First-principles data

Q: What does r2SCAN give for amorphous Mo79Ge21 (remark: a learned potential made the glass; some cells are partly ordered)?
A: The harmonic lattice specific heat C$_{V}$ at 500 K is 0.268 J/(g K) and the harmonic lattice specific heat C$_{V}$ at 600 K is 0.270 J/(g K).

Q: What does r2SCAN give for a-Fe$_{78}$P$_{22}$ (remark: a learned potential made the glass)?
A: The harmonic lattice specific heat C$_{V}$ at 100 K is 0.251 J/(g K), the harmonic lattice specific heat C$_{V}$ at 150 K is 0.346 J/(g K), the harmonic lattice specific heat C$_{V}$ at 200 K is 0.398 J/(g K), the harmonic lattice specific heat C$_{V}$ at 250 K is 0.428 J/(g K), the harmonic lattice specific heat C$_{V}$ at room temperature is 0.447 J/(g K) and the harmonic lattice specific heat C$_{V}$ at 400 K is 0.467 J/(g K).

Task: estimate the r2SCAN+rVV10 result for non-crystalline Ge$_{21}$Se$_{28}$Te$_{51}$ (remark: a learned potential made the glass).
Answer: harmonic lattice specific heat C$_{V}$ at 500 K 0.240 J/(g K) and harmonic lattice specific heat C$_{V}$ at 600 K 0.241 J/(g K)

Task: estimate the r2SCAN+rVV10 result for non-crystalline SiO$_{2}$-K$_{2}$O-GeO$_{2}$ (23.5 mol% GeO$_{2}$ and 17.6 mol% K$_{2}$O, balance SiO$_{2}$) (remark: a learned potential made the glass; the cells have voids).
Answer: harmonic lattice specific heat C$_{V}$ at 100 K 0.301 J/(g K), harmonic lattice specific heat C$_{V}$ at 150 K 0.423 J/(g K), harmonic lattice specific heat C$_{V}$ at 200 K 0.517 J/(g K), harmonic lattice specific heat C$_{V}$ at 250 K 0.594 J/(g K), harmonic lattice specific heat C$_{V}$ at room temperature 0.657 J/(g K) and harmonic lattice specific heat C$_{V}$ at 400 K 0.750 J/(g K)

Task: estimate the r2SCAN+rVV10 result for non-crystalline Hf$_{0.76}$Al$_{0.12}$Zr$_{0.12}$O$_{1.94}$ (remark: a learned potential made the glass).
Answer: harmonic lattice specific heat C$_{V}$ at 100 K 0.122 J/(g K), harmonic lattice specific heat C$_{V}$ at 150 K 0.185 J/(g K), harmonic lattice specific heat C$_{V}$ at 200 K 0.236 J/(g K), harmonic lattice specific heat C$_{V}$ at 250 K 0.274 J/(g K), harmonic lattice specific heat C$_{V}$ at room temperature 0.302 J/(g K) and harmonic lattice specific heat C$_{V}$ at 400 K 0.339 J/(g K)

Task: estimate the r2SCAN+rVV10 result for non-crystalline Al$_{2}$O$_{3}$-SiO$_{2}$-HfO$_{2}$ (35.1 mol% Al$_{2}$O$_{3}$ and 17.6 mol% HfO$_{2}$, balance SiO$_{2}$) (remark: a learned potential made the glass).
Answer: harmonic lattice specific heat C$_{V}$ at 500 K 0.745 J/(g K) and harmonic lattice specific heat C$_{V}$ at 600 K 0.787 J/(g K)

Q: What does r2SCAN+rVV10 give for non-crystalline Ge$_{5}$P$_{15}$S$_{33}$Te$_{47}$ (remark: a learned potential made the glass; the alloy has partly unmixed)?
A: The harmonic lattice specific heat C$_{V}$ at 500 K is 0.306 J/(g K) and the harmonic lattice specific heat C$_{V}$ at 600 K is 0.309 J/(g K).

Q: What does r2SCAN give for a-B$_{12}$Co$_{53}$Fe$_{27}$Si$_{8}$ (remark: a learned potential made the glass)?
A: The harmonic lattice specific heat C$_{V}$ at 100 K is 0.235 J/(g K), the harmonic lattice specific heat C$_{V}$ at 150 K is 0.331 J/(g K), the harmonic lattice specific heat C$_{V}$ at 200 K is 0.386 J/(g K), the harmonic lattice specific heat C$_{V}$ at 250 K is 0.419 J/(g K), the harmonic lattice specific heat C$_{V}$ at room temperature is 0.440 J/(g K) and the harmonic lattice specific heat C$_{V}$ at 400 K is 0.464 J/(g K).

Task: estimate the r2SCAN+rVV10 result for non-crystalline Ga$_{2}$O$_{3}$-ZnO-WO$_{3}$ (29.9 mol% Ga$_{2}$O$_{3}$ and 22.1 mol% WO$_{3}$, balance ZnO) (remark: a learned potential made the glass).
Answer: harmonic lattice specific heat C$_{V}$ at 100 K 0.196 J/(g K), harmonic lattice specific heat C$_{V}$ at 150 K 0.280 J/(g K), harmonic lattice specific heat C$_{V}$ at 200 K 0.343 J/(g K), harmonic lattice specific heat C$_{V}$ at 250 K 0.391 J/(g K), harmonic lattice specific heat C$_{V}$ at room temperature 0.428 J/(g K) and harmonic lattice specific heat C$_{V}$ at 400 K 0.476 J/(g K)

Q: What does r2SCAN+rVV10 give for amorphous Ta84La16 oxide (remark: a learned potential made the glass)?
A: The harmonic lattice specific heat C$_{V}$ at 500 K is 0.348 J/(g K) and the harmonic lattice specific heat C$_{V}$ at 600 K is 0.360 J/(g K).

Q: What does r2SCAN+rVV10 give for an amorphous solid of 61.0% B2O3, 30.0% BaO, 9.0% Al2O3 by moles (remark: a learned potential made the glass)?
A: The harmonic lattice specific heat C$_{V}$ at 500 K is 0.784 J/(g K) and the harmonic lattice specific heat C$_{V}$ at 600 K is 0.842 J/(g K).

Q: What does r2SCAN give for a-W$_{0.4}$Ni$_{0.3}$B$_{0.1}$P$_{0.2}$ (remark: a learned potential made the glass)?
A: The harmonic lattice specific heat C$_{V}$ at 500 K is 0.241 J/(g K) and the harmonic lattice specific heat C$_{V}$ at 600 K is 0.245 J/(g K).

Task: estimate the r2SCAN+rVV10 result for amorphous Y65Zr19Hf10Ta6 oxide (remark: a learned potential made the glass).
Answer: harmonic lattice specific heat C$_{V}$ at 100 K 0.171 J/(g K), harmonic lattice specific heat C$_{V}$ at 150 K 0.259 J/(g K), harmonic lattice specific heat C$_{V}$ at 200 K 0.326 J/(g K), harmonic lattice specific heat C$_{V}$ at 250 K 0.372 J/(g K), harmonic lattice specific heat C$_{V}$ at room temperature 0.405 J/(g K) and harmonic lattice specific heat C$_{V}$ at 400 K 0.446 J/(g K)

Task: estimate the r2SCAN+rVV10 result for amorphous Sb13Te87 (remark: a learned potential made the glass).
Answer: harmonic lattice specific heat C$_{V}$ at 500 K 0.195 J/(g K) and harmonic lattice specific heat C$_{V}$ at 600 K 0.196 J/(g K)

Q: What does r2SCAN+rVV10 give for amorphous C89Si11 at 3.020 g/cm³ (remark: a learned potential made the glass)?
A: The harmonic lattice specific heat C$_{V}$ at 100 K is 0.0991 J/(g K), the harmonic lattice specific heat C$_{V}$ at 150 K is 0.233 J/(g K), the harmonic lattice specific heat C$_{V}$ at 200 K is 0.387 J/(g K), the harmonic lattice specific heat C$_{V}$ at 250 K is 0.546 J/(g K), the harmonic lattice specific heat C$_{V}$ at room temperature is 0.697 J/(g K) and the harmonic lattice specific heat C$_{V}$ at 400 K is 0.957 J/(g K).

Task: estimate the r2SCAN+rVV10 result for non-crystalline Al$_{2}$O$_{3}$/Ta$_{2}$O$_{5}$-doped ZrO$_{2}$ (8.6 mol% Al$_{2}$O$_{3}$ and 5.7 mol% Ta$_{2}$O$_{5}$) (remark: a learned potential made the glass).
Answer: harmonic lattice specific heat C$_{V}$ at 100 K 0.169 J/(g K), harmonic lattice specific heat C$_{V}$ at 150 K 0.268 J/(g K), harmonic lattice specific heat C$_{V}$ at 200 K 0.347 J/(g K), harmonic lattice specific heat C$_{V}$ at 250 K 0.406 J/(g K), harmonic lattice specific heat C$_{V}$ at room temperature 0.450 J/(g K) and harmonic lattice specific heat C$_{V}$ at 400 K 0.505 J/(g K)

Q: What does r2SCAN+rVV10 give for non-crystalline As$_{12}$Ge$_{32}$Se$_{28}$Te$_{28}$ (remark: a learned potential made the glass)?
A: The harmonic lattice specific heat C$_{V}$ at 100 K is 0.200 J/(g K), the harmonic lattice specific heat C$_{V}$ at 150 K is 0.234 J/(g K), the harmonic lattice specific heat C$_{V}$ at 200 K is 0.251 J/(g K), the harmonic lattice specific heat C$_{V}$ at 250 K is 0.260 J/(g K), the harmonic lattice specific heat C$_{V}$ at room temperature is 0.265 J/(g K) and the harmonic lattice specific heat C$_{V}$ at 400 K is 0.270 J/(g K).

Q: What does r2SCAN+rVV10 give for amorphous Si58Al33Sr9 oxide (remark: a learned potential made the glass)?
A: The harmonic lattice specific heat C$_{V}$ at 100 K is 0.253 J/(g K), the harmonic lattice specific heat C$_{V}$ at 150 K is 0.396 J/(g K), the harmonic lattice specific heat C$_{V}$ at 200 K is 0.517 J/(g K), the harmonic lattice specific heat C$_{V}$ at 250 K is 0.617 J/(g K), the harmonic lattice specific heat C$_{V}$ at room temperature is 0.700 J/(g K) and the harmonic lattice specific heat C$_{V}$ at 400 K is 0.823 J/(g K).

Q: What does r2SCAN+rVV10 give for amorphous Ge13Ga7Te80 (remark: a learned potential made the glass)?
A: The harmonic lattice specific heat C$_{V}$ at 100 K is 0.174 J/(g K), the harmonic lattice specific heat C$_{V}$ at 150 K is 0.193 J/(g K), the harmonic lattice specific heat C$_{V}$ at 200 K is 0.202 J/(g K), the harmonic lattice specific heat C$_{V}$ at 250 K is 0.206 J/(g K), the harmonic lattice specific heat C$_{V}$ at room temperature is 0.208 J/(g K) and the harmonic lattice specific heat C$_{V}$ at 400 K is 0.211 J/(g K).

Q: What does r2SCAN+rVV10 give for non-crystalline La$_{2}$O$_{3}$-doped TiO$_{2}$ (19 mol% La$_{2}$O$_{3}$) (remark: a learned potential made the glass)?
A: The harmonic lattice specific heat C$_{V}$ at 100 K is 0.203 J/(g K), the harmonic lattice specific heat C$_{V}$ at 150 K is 0.312 J/(g K), the harmonic lattice specific heat C$_{V}$ at 200 K is 0.396 J/(g K), the harmonic lattice specific heat C$_{V}$ at 250 K is 0.458 J/(g K), the harmonic lattice specific heat C$_{V}$ at room temperature is 0.504 J/(g K) and the harmonic lattice specific heat C$_{V}$ at 400 K is 0.561 J/(g K).

Q: What does r2SCAN+rVV10 give for non-crystalline C$_{0.78}$H$_{0.22}$ (ρ = 1.914 g/cm³) (remark: a learned potential made the glass)?
A: The harmonic lattice specific heat C$_{V}$ at 100 K is 0.181 J/(g K), the harmonic lattice specific heat C$_{V}$ at 150 K is 0.344 J/(g K), the harmonic lattice specific heat C$_{V}$ at 200 K is 0.521 J/(g K), the harmonic lattice specific heat C$_{V}$ at 250 K is 0.703 J/(g K), the harmonic lattice specific heat C$_{V}$ at room temperature is 0.880 J/(g K) and the harmonic lattice specific heat C$_{V}$ at 400 K is 1.20 J/(g K).

Task: estimate the r2SCAN+rVV10 result for amorphous Sb35Ge25Se40 (remark: a learned potential made the glass).
Answer: harmonic lattice specific heat C$_{V}$ at 100 K 0.199 J/(g K), harmonic lattice specific heat C$_{V}$ at 150 K 0.232 J/(g K), harmonic lattice specific heat C$_{V}$ at 200 K 0.247 J/(g K), harmonic lattice specific heat C$_{V}$ at 250 K 0.255 J/(g K), harmonic lattice specific heat C$_{V}$ at room temperature 0.259 J/(g K) and harmonic lattice specific heat C$_{V}$ at 400 K 0.264 J/(g K)

Q: What does r2SCAN give for a-Mo$_{59}$Nb$_{25}$Ti$_{16}$ (remark: a learned potential made the glass; some cells are partly ordered)?
A: The harmonic lattice specific heat C$_{V}$ at 100 K is 0.182 J/(g K), the harmonic lattice specific heat C$_{V}$ at 150 K is 0.229 J/(g K), the harmonic lattice specific heat C$_{V}$ at 200 K is 0.251 J/(g K), the harmonic lattice specific heat C$_{V}$ at 250 K is 0.263 J/(g K), the harmonic lattice specific heat C$_{V}$ at room temperature is 0.269 J/(g K) and the harmonic lattice specific heat C$_{V}$ at 400 K is 0.276 J/(g K).

Q: What does r2SCAN give for a-Fe$_{76}$Ta$_{13}$W$_{11}$ (remark: a learned potential made the glass)?
A: The harmonic lattice specific heat C$_{V}$ at 100 K is 0.169 J/(g K), the harmonic lattice specific heat C$_{V}$ at 150 K is 0.221 J/(g K), the harmonic lattice specific heat C$_{V}$ at 200 K is 0.248 J/(g K), the harmonic lattice specific heat C$_{V}$ at 250 K is 0.262 J/(g K), the harmonic lattice specific heat C$_{V}$ at room temperature is 0.270 J/(g K) and the harmonic lattice specific heat C$_{V}$ at 400 K is 0.279 J/(g K).